{"compound": "Rb3BiSe4", "space_group": "I-43m", "method": "DFT-HSE06", "E_f [eV/atom]": -0.85}
{"compound": "Sc4Zn3Al", "space_group": "R-3m", "method": "DFT (LDA)", "DOS within ~0.2 eV of EF [states/eV per atom]": 0.839}
{"compound": "gallium orthoarsenate", "space_group": "Cmmm", "method": "TASK", "theoretical smallest direct gap [eV]": 2.253}
{"compound": "gold(II) fluoride", "space_group": "Cmce", "system": "-2% uniaxial strain along [001]", "method": "r2SCAN+D3(BJ)", "DOS within ~0.2 eV of EF [states/eV per atom]": 0.454, "strain energy [meV per atom]": 0.401, "longitudinal stress in uniaxial tension (+) or compression (−) [GPa]": -0.408}
{"compound": "Ga2Al3As3Sb2", "space_group": "Imm2", "system": "-1.5% biaxial strain in the (001) plane", "method": "MACE-MPA-0+D3(BJ) (machine-learned potential)", "volume [A^3/atom]": 24.7}
{"compound": "NaInSe2", "space_group": "R3m", "method": "DFT (LDA)", "theoretical smallest direct gap [eV]": 1.016}
{"compound": "InSn2", "space_group": "C2/m", "method": "DFT-PBEsol", "E_f [eV/atom]": -0.01}
{"compound": "FeB-type titanium monosilicide", "system": "+3.38% shear strain between [100] and [010]", "method": "PBEsol+DMFT", "maximum PM-phase persistent d-shell moment [μ_B]": 0.064, "maximum short-time (τ = 0) d-shell moment [μ_B]": 1.639, "m*/m_band": 1.139}
{"compound": "Zr2VB4", "space_group": "Immm", "method": "DFT-PBEsol", "volume [A^3/atom]": 10.8}
{"compound": "cubic double perovskite strontium aluminum tantalate", "system": "+1% biaxial strain in the (110) plane", "method": "PET-OMat-S+D3(BJ) (machine-learned potential)", "volume [A^3/atom]": 12.1}
{"compound": "In4BiSb3", "space_group": "I4mm", "system": "at 2 GPa", "method": "DFT-PBEsol", "DOS within ~0.2 eV of EF [states/eV per atom]": 0.304}
{"compound": "Ba2Zn3", "space_group": "Immm", "method": "DFT (LDA)", "remark": "doubtful: it relaxed to a cell whose proportions differ from the given one's by over 8%", "DOS within ~0.2 eV of EF [states/eV per atom]": 0.555}
{"compound": "Rb2SiH6", "space_group": "Fm-3m", "method": "PET-OMAD-S (machine-learned potential)", "arithmetic mean of the Voigt and Reuss shear moduli [GPa]": 9.85, "isotropic Young's modulus in the Voigt–Reuss–Hill (VRH) scheme [GPa]": 24.80, "elastic stiffness constant C11 [GPa]": 29.15, "elastic stiffness constant C12 [GPa]": 11.09, "elastic stiffness constant C44 [GPa]": 10.44, "VRH Poisson's ratio": 0.258}
{"compound": "Cs2GeP2", "space_group": "Ibam", "system": "-3.6% biaxial strain in the (100) plane", "method": "DFT-HSE06", "first-shell Ge bond distance (max.) [Å]": 2.339, "strain component in the direction normal to (100) [%]": 3.374}
{"compound": "MgSc2SiO6", "space_group": "R-3", "method": "DFT-PBEsol", "volume [A^3/atom]": 9.8}
{"compound": "NbCo2Cu", "space_group": "Immm", "method": "DFT-PBEsol", "DOS within ~0.4 eV of EF [states/eV per atom]": 0.596}